r²SCAN gives Ga₄Fe₃Sc₂ (space group Fmmm) a compression modulus of 105 GPa.

r²SCAN predicts that Al₁₂Ru (space group Im-3) has a compression modulus of 101 GPa.